First-principles data

triclinic Cl3INV (P-1, triclinic) was studied in r2SCAN+U+rVV10, where its electrons per atom (filled shells, V 3d) equals 3.3, its band centre from the valence band top (filled shells, V 3d) equals -2.86 eV, its electrons per atom (filled shells, N 2p) equals 3.6, its band centre from the valence band top (filled shells, N 2p) equals -3.45 eV, its electrons per atom (filled shells, I 5p) equals 4.4 and its band centre from the valence band top (filled shells, I 5p) equals -1.57 eV.
langasite Ba3Co3O14P2Te was studied in r2SCAN+U, where its electrons per atom (filled shells, Ba 5p) equals 5.9, its band centre from the valence band top (filled shells, Ba 5p) equals -11.28 eV, its electrons per atom (filled shells, Co 3d) equals 7.2, its band centre from the valence band top (filled shells, Co 3d) equals -2.50 eV, its electrons per atom (filled shells, P 3p) equals 1.1 and its band centre from the valence band top (filled shells, P 3p) equals -6.14 eV.